Q: What does PBEsol give for magnesium interfacial diffusion at the coincidence-lattice interface of Ir(111) against O-terminated SiO<sub>2</sub> α-quartz (0001) (matched at 13:4 surface cells, rotated by 13.9°, SiO2 strained by -0.4% and -0.4%) (remark: the same calculation in r2SCAN missed its lab check; an idealized interface)?
A: The energy of substitutional Mg relative to the lowest-energy Mg configuration there is 0.00 eV and the ΔE(Mg_Ir–V_Ir) vs. the lowest-energy Mg configuration there is 0.23 eV.